Calculations on Li4CrF7 (F-43m, #216) with PBE+U yield a frequency of the most intense infrared-active mode of 420 cm^-1, an integrated molar absorption coefficient of the strongest IR line of 2844 km/mol per formula unit, a ΣI_IR/V (all modes) of 24.75 km/mol per Å³, a fraction of the total IR intensity in the strongest line of 79 % and a frequency of the highest optical mode at q = 0 neglecting LO–TO splitting of 647 cm^-1.